Calculated properties

an In dangling bond (back-bonded to two P and one O) near the HfO2/In-terminated InP(001) interface (0.9 Å into the InP from interface 2, the lower cation-terminated (001) face of InP against HfO2, total charge 0, reaction: In-H → bare In + H in a nearby bond) was studied in DFT (r2SCAN) (remark: one path at one site in one model; the bonds that change differ from those named; the products have a lower arrangement; not checked against measurements), where its activation energy for the reverse reaction, Ea,r equals 0.79 eV and its ΔE = E_final − E_initial equals 0.96 eV.

The reaction Si-CH3 + HBr → Si-Br + CH4 of one molecule with one Si-CH3 bond in porous organosilicate glass (SiCOH) with two methyl groups to three Si (modelled as Si27C18O45H54) (at one 1.84 Å bond picked for a low product, with the attacked Si bonded to 3 O and 1 C, and the leaving C to 3 H and 1 Si at angles of 110°, 111° and 111° to the bond) was studied in r²SCAN+rVV10 (remark: not checked against measurements; the glass is a bond-switching model), where its relative energy ΔE of the reactant complex (free gas + empty glass = 0) equals -0.24 eV.

Within LAK on r²SCAN geometries, an In atom (with a share of the trapped electrons; neighbours O at 2.07, 2.16, 2.33 and 2.63 Å; nearest metal In at 2.94 Å; 2.13 Å from the defect) at interstitial H (charge -1; as a hydroxyl; nearest metals In at 2.1 Å, In at 2.4 Å, In at 2.4 Å, In at 2.7 Å and In at 2.8 Å) in a-InGaO (In:Ga = 2:1) (remark: such values missed their lab check, which had only other elements; a learned potential made the glass; the structure isn't a minimum in HSE06; it may ionize in a larger cell; metals trap two of the electrons, and in HSE06 such forms are almost never as stable as charge +1; the sign means little, as η is near 1) is found to have a ¹¹⁵In NMR quadrupolar coupling parameter C_Q of 318 MHz and a quadrupolar asymmetry of 0.94.

Within DD-PBE0 on HSE06 geometries, a sulfur–lanthanum defect pair (S_O–La_Hf) in monoclinic hafnium oxide (charge 0, spin 1/2, on the O site with 3 Hf at a mean 2.08 Å, about C1 symmetry, nucleus: S with 2 O at 2.32 to 2.55 Å, 3 Hf at 2.45 to 2.74 Å and 1 La at 2.94 Å, part of the defect and with the most spin) (remark: this charge is never the stable one) is found to have a quadrupole coupling constant (QCC) eQV_zz/h for sulfur-33 of -30.2 MHz and a Voronoi atomic spin population ρ of 0.545 electrons.

Within LC-ωPBE-D3(BJ)/SMD//B3LYP-D4, the aqueous cleavage of the Si-O bond of Si(OH)3-OSi(OH)F2 (a cluster model of SiO2) by water (helped by H3PO4) (3 further explicit waters, etchant at 1 mol/L, associative path) (remark: this method missed its lab check) is found to have a ΔG(separated reactants → TS2) at 25 °C (H transfer) of 67.4 kJ/mol and a relative Gibbs energy of the adduct INT2 (25 °C, separated reactants as zero) of 62.6 kJ/mol.

Within rev-vdW-DF2, the band of the Si-H stretch of SiH bonded to three Si (4 modes per cell) at the reacting site before the step Si-H* + Hf(OMe)4 → Si-Hf(OMe)3* + MeOH on Si(100)-(2×1), with one H on each dimer atom (1.2 nm² cell) is found to have a bond length averaged over the stretching bonds of 1.505 Å.

Within DFT (r2SCAN), Li on Ga's site next to Si on Ga's site in wurtzite GaN (P63mc) (charge 0, Cs symmetry, local vibrational mode: the 6th highest of 11, in a phonon gap) is found to have a fractional contribution of the defect's lithium atom to the kinetic energy of the mode of 0.32, a fractional contribution of the defect's silicon atom to the kinetic energy of the mode of 0.15, a fraction of the mode's kinetic energy on an N atom 1.97 Å from the defect's Li (larger fraction of 2 such atoms) of 0.09, a fraction of the mode's kinetic energy on an N atom 1.97 Å from the defect's Li (smaller fraction of 2 such atoms) of 0.08, a modal KE fraction (N neighbour, 1.73 Å from defect Si) of 0.07 and a KE(N)/KE(mode) for N at 1.79 Å from defect Si (maximum over 3 such atoms) of 0.03.

A silicon–oxygen defect pair (Si_Ga–O_As) in zinc-blende gallium arsenide (F-43m, no. 216) (charge 0, Cs symmetry, local vibrational mode: the 2nd highest of 4, an asymmetric As-Si-As stretch) was studied in HSE06 at r²SCAN's lattice, where its harmonic mode frequency ω (64-site supercell, Brillouin zone sampled at one point) equals 424 1/cm.

CdSe (cadmium selenide) (P6_3mc, no. 186) (wurtzite, uniaxial tension along [0001], all other stress components relaxed) was studied in DFT (PBEsol), where its true stress σ at a tensile strain of 15% equals 8.61 GPa, its true stress σ at a tensile strain of 16.8% equals 8.92 GPa, its true stress σ at a tensile strain of 17.5% equals 8.89 GPa, its true stress σ at a tensile strain of 18.1% equals 8.83 GPa, its true stress σ at a tensile strain of 18.8% equals 8.62 GPa and its true stress σ at a tensile strain of 20% equals 7.81 GPa.

Within r²SCAN+rVV10, one H2 molecule on defect-free suspended single-layer 1H-WS2 (remark: r2SCAN+rVV10 missed its lab check on the few such cases measured; the gas bonds to the opening on its way, and may stay there; the molecule splits and forms again on the way) is found to have a saddle-point energy for passage through the sheet, referenced to the gas phase of 5.30 eV.

an intermediate of the gas-phase ligand exchange ReF6 + AlH3 → ReHF5 + AlH2F (doublet, with both the old and the new bonds) was studied in ωB97X-D3(BJ), where its Al-F bond distance (bond that forms during the reaction) equals 1.76 Å and its Al-F Mayer bond order (bond formed by the reaction) equals 0.70.

the sublimation 1/2 Zr2(C12H22N2Si2)2(NMe2)4(s) → ZrC16H34N4Si2(g) (molecular crystal, space group C2/c, 2 formula units per primitive cell) was studied in r²SCAN+rVV10//rev-vdW-DF2 (remark: the same calculation in rev-vdW-DF2 missed its lab check on differences between like compounds), where its electronic sublimation energy (no vibrational corrections) equals 182.0 kJ/mol and its sublimation enthalpy at 298 K, estimated as the static lattice energy magnitude minus 2RT equals 177.0 kJ/mol.

the dissociation of adsorbed CH3OH into adsorbed CH3O and H on CH2CHCH2-precovered Ir(111) (2.9 CH2CHCH2 per nm²) (1.03 nm² of surface per periodic cell) was studied in rev-vdW-DF2 (remark: this method missed its lab check on clean surfaces' barriers; any barrier to entering the layer is left out), where its Ea,app (from the gas-phase reactant) equals 0.03 eV.

Ti solute at the Cu Σ5(310)[001] STGB (fcc) (substitutional at Cu site, 1.24 solute atoms/nm²) was studied in DFT (r2SCAN), where its Bader charge of the Ti solute equals 1.46 e.

Within G0W0@ωB97X-D3(BJ)//ωB97X-D3(BJ), gaseous H2S2 (name: disulfane) is found to have a binding energy of occupied level 1 counted down from the HOMO, degenerate levels counted once of 10.1 eV, a binding energy of occupied level 2 counted down from the HOMO, degenerate levels counted once of 12.7 eV, a binding energy of occupied level 3 counted down from the HOMO, degenerate levels counted once of 14.3 eV and a binding energy of occupied level 4 counted down from the HOMO, degenerate levels counted once of 15.6 eV.

A Ga atom (bonded to 5 O; 3.35 Å from the defect) at an O vacancy with one H 2.6 Å away (charge -1; as H on metal; the missing O was bonded to 3 In; the metals nearest to the vacant site are In at 1.7 Å, In at 1.8 Å, In at 2.3 Å, In at 3.1 Å and Ga at 3.4 Å) in amorphous In-Ga-Zn oxide (In:Ga:Zn = 2:1:1) was studied in DFT (r2SCAN) (remark: not checked against measurements; a learned potential made the glass; it may ionize in a larger cell; metals trap two of the electrons, and in HSE06 such forms are almost never as stable as charge +1; without the cell's charged background, about 0.2 eV higher per unit of positive charge; with the core hole its sign may differ), where its initial-state Ga 1s core-level binding energy shift relative to the Ga average in the defect-free film equals 0.06 eV and its initial-state gallium 1s core-electron binding energy minus that of the same atom without the defect equals -0.14 eV.

Within DFT (r2SCAN), rhenium incorporated on the silicon sublattice (Re_Si) in Mo3Si (trimolybdenum silicide) (Pm-3n, no. 223) (rich limits from the elemental reference phases or the onset of spontaneous vacancy formation, neglecting secondary compound phases) (remark: not checked against measurements) is found to have a solution energy of Re under Mo-rich conditions, relative to bulk Re of 0.71 eV and a solution energy of Re under Si-rich conditions, relative to bulk Re of 2.03 eV.

SiH3(NiPr2) on the bare titanium (0001) surface (0.84 intact molecules per nm²) was studied in rev-vdW-DF2 (remark: the same calculation in r2SCAN+rVV10 missed its lab check; the program warned about an electronic state; at best metastable, as a reacted form is lower in r2SCAN+rVV10), where its Ead (negative values indicate attraction to the surface) equals -0.59 eV.

An In atom (bonded to 6 O; 2.88 Å from the defect) at interstitial H (charge +1; as a hydroxyl; nearest metals Ga at 2.4 Å, Zn at 2.5 Å, Ga at 2.7 Å, Zn at 2.8 Å and In at 2.9 Å) in non-crystalline In–Ga–Zn oxide with [In]:[Ga]:[Zn] = 1:1:2 was studied in HSE06 on r²SCAN geometries (remark: such values missed their lab check, which had only other elements; a learned potential made the glass; the sign means little, as η is near 1), where its ¹¹⁵In NMR quadrupolar coupling parameter C_Q equals -228 MHz.

An O atom (bonded to 3 Ga; 3.96 Å from the defect) at an O vacancy (charge +2; the missing O was bonded to 3 Ga; nearest metals Ga at 2.0 Å, Ga at 2.2 Å, Ga at 2.6 Å, Ga at 3.1 Å and Ga at 3.4 Å) in non-crystalline Ga2O3 was studied in HSE06 on r²SCAN geometries (remark: such values missed their lab check; a learned potential made the glass), where its ¹⁷O QCC (C_Q) equals 5.27 MHz.

In at the Σ13 (510)[001] symmetric tilt grain boundary in bcc Mo (solute concentration at the boundary of 1 atom/0.76 nm²) was studied in RPBE (remark: only its sign in r2SCAN was checked against measurements), where its free-surface minus interface segregation energy per solute atom (Rice-Wang, negative = embrittling), with the most stable site on either fracture surface equals -1.46 eV.

One impact of a neutral 25 eV Ar atom on α-quartz SiO2(0001) with 9.7 geminal silanols per nm² after substituting Cl for 6.3 OH per nm² (along the surface normal, aiming point 0.1 Å from the uppermost Si atom, trajectory missing Cl 2.7 Å above the top by 1.97 Å and H 1.7 Å above the top by 1.32 Å, 0 K slab, depth d > 0 below the host's highest atom, d < 0 above it) was studied in r²SCAN molecular dynamics (remark: the total energy wasn't well conserved; one trajectory, not a mean), where its slab kinetic energy at 382.4 fs equals 5.03 eV and its slab kinetic energy at 422.9 fs equals 4.60 eV.

Within r²SCAN on HSE06 geometries, a silicon–boron defect pair (Si_Hf–B_Si) in hafnon (hafnium silicate) (net charge -2, electron spin 1/2, roughly Cs local symmetry) is found to have a spin population summed over all B atoms of 0.00 electrons, a spin population summed over all Hf atoms of 0.01 electrons, a spin population summed over all O atoms of 0.35 electrons and a spin population summed over all Si atoms of 0.64 electrons.

Within TASK, an S vacancy with added N near the interface of amorphous Al2O3 on monolayer MoS2 (1.5 Å into the monolayer MoS2 from interface 1) (remark: one site in one model; shallow levels aren't counted) is found to have a stable charge q (EF at the ML MoS2 VBM) of 1 e and an energetically most favourable defect charge with the Fermi level at the CB edge of a single MoS2 layer of -1 e.